First-principles data

Pt-Zn-Al compound PtZnAl (No. 216)
functional: GGA-PBEsol
lattice parameter along the a axis: 5.882 Å
mass density: 9.384 g/cm³
mean distance to the closest neighbouring atom: 2.547 Å

sodium lithium chloride NaLiCl<sub>2</sub> (No. 123)
functional: GGA-PBEsol
incompressibility: 30 GPa

Ba2ZrPbO6 (P4/mmm)
functional: PW91
computed band-gap energy: 0.37 eV

B<sub>6</sub>N<sub>3</sub>AsP<sub>2</sub> (No. 8), +1% biaxial strain in the (001) plane
functional: GGA-PBEsol
first-shell B bond distance (max.): 1.919 Å
relative change in the (001) interplanar spacing: -0.202 %

tungsten molybdenum sulfide WMoS<sub>4</sub>, sheet, +0.75% uniaxial strain along a shortest lattice vector
functional: GGA-PBE
EA: 4.14 eV

cesium silver scandium fluoride Cs<sub>2</sub>AgScF<sub>6</sub> (No. 225)
functional: GGA-PBE
G<sub>Hill</sub>: 14.63 GPa
Hill Young's modulus E<sub>H</sub>: 39.41 GPa
c<sub>11</sub>: 62.83 GPa
c<sub>12</sub>: 33.14 GPa
c<sub>44</sub>: 14.48 GPa

AlBN<sub>2</sub> (No. 187)
functional: rVV10
enthalpy of formation: -0.50 eV per atom

GaB<sub>4</sub>P<sub>5</sub> (No. 8), +2.4% biaxial strain in the (001) plane
functional: GGA-PBEsol
lattice parameter along the a axis: 11.26 Å
b: 3.381 Å
cell length c: 8.173 Å
mass density: 3.301 g/cm³
mean distance to the closest neighbouring atom: 2.013 Å
shortest bond length from P to its first coordination sphere: 1.966 Å